First-principles data

| Crystal | Case | Method | Result |
|---|---|---|---|
| isolated neutral Ga–Lu atom pair | lowest-energy electronic state found | scalar-relativistic r²SCAN | HOMO energy at 0.35 Å -5.32 eV; HOMO energy at 0.4 Å -6.83 eV; HOMO energy at 0.45 Å -6.90 eV; HOMO energy at 0.5 Å -5.74 eV; HOMO energy at 0.6 Å -4.14 eV; HOMO energy at 0.7 Å -4.49 eV |
| an isolated pair of neutral Rb and Nb atoms | lowest electronic state found | scalar-relativistic r²SCAN | HOMO energy at 2.2 Å -2.49 eV; HOMO energy at 2.4 Å -2.57 eV; HOMO energy at 2.6 Å -2.44 eV; HOMO energy at 2.8 Å -2.21 eV |
| isolated neutral Mg–Y atom pair | lowest-energy electronic state found | scalar-relativistic r²SCAN | HOMO energy at 1.8 Å -3.30 eV; HOMO energy at 2 Å -3.39 eV; HOMO energy at 2.2 Å -3.46 eV; HOMO energy at 2.4 Å -3.41 eV; HOMO energy at 2.6 Å -3.49 eV; HOMO energy at 2.8 Å -3.30 eV |
| an isolated pair of neutral Cl and Co atoms | lowest electronic state found | scalar-relativistic r²SCAN | HOMO energy at 1.1 Å -5.51 eV; HOMO energy at 1.2 Å -5.46 eV; HOMO energy at 1.3 Å -4.85 eV; HOMO energy at 1.4 Å -4.46 eV; HOMO energy at 1.5 Å -4.76 eV; HOMO energy at 1.6 Å -4.73 eV |
| isolated neutral Ne–Fe atom pair | lowest-energy electronic state found | scalar-relativistic r²SCAN | HOMO energy at 1.6 Å -4.32 eV; HOMO energy at 1.8 Å -4.20 eV; HOMO energy at 2 Å -4.17 eV; HOMO energy at 2.2 Å -4.19 eV; HOMO energy at 2.4 Å -4.24 eV; HOMO energy at 2.6 Å -4.31 eV |
| isolated neutral Ni–Br atom pair | lowest-energy electronic state found | scalar-relativistic r²SCAN | HOMO energy at 1.2 Å -5.57 eV; HOMO energy at 1.3 Å -5.31 eV; HOMO energy at 1.4 Å -5.15 eV; HOMO energy at 1.5 Å -5.06 eV; HOMO energy at 1.6 Å -5.01 eV; HOMO energy at 1.8 Å -4.98 eV |
| isolated neutral H–Rh atom pair | lowest-energy electronic state found | scalar-relativistic r²SCAN | HOMO energy at 0.05 Å -3.74 eV; HOMO energy at 0.07 Å -3.57 eV; HOMO energy at 0.1 Å -3.44 eV; HOMO energy at 0.125 Å -3.44 eV; HOMO energy at 0.15 Å -3.46 eV; HOMO energy at 0.2 Å -3.48 eV |
| isolated neutral O–Xe atom pair | lowest-energy electronic state found | scalar-relativistic r²SCAN | HOMO energy at 1.1 Å -5.69 eV; HOMO energy at 1.2 Å -5.81 eV; HOMO energy at 1.3 Å -5.95 eV; HOMO energy at 1.4 Å -6.06 eV; HOMO energy at 1.5 Å -6.15 eV; HOMO energy at 1.6 Å -6.20 eV |
| isolated neutral Zn–Br atom pair | lowest-energy electronic state found | scalar-relativistic r²SCAN | HOMO energy at 2 Å -5.55 eV; HOMO energy at 2.2 Å -5.89 eV |
| isolated neutral P–Fe atom pair | lowest-energy electronic state found | scalar-relativistic r²SCAN | HOMO energy at 0.5 Å -4.40 eV; HOMO energy at 0.6 Å -4.44 eV; HOMO energy at 0.7 Å -5.16 eV; HOMO energy at 0.8 Å -5.05 eV; HOMO energy at 0.9 Å -3.96 eV; HOMO energy at 1 Å -3.63 eV |
| isolated neutral He–N atom pair | lowest-energy electronic state found | scalar-relativistic r²SCAN | HOMO energy at 2 Å -8.49 eV; HOMO energy at 2.2 Å -8.68 eV; HOMO energy at 2.4 Å -8.78 eV; HOMO energy at 2.6 Å -8.83 eV |
| isolated neutral Cl–Mn atom pair | lowest-energy electronic state found | scalar-relativistic r²SCAN | HOMO energy at 1.1 Å -4.09 eV; HOMO energy at 1.2 Å -4.88 eV; HOMO energy at 1.3 Å -4.76 eV; HOMO energy at 1.4 Å -4.58 eV; HOMO energy at 1.5 Å -4.42 eV; HOMO energy at 1.6 Å -4.32 eV |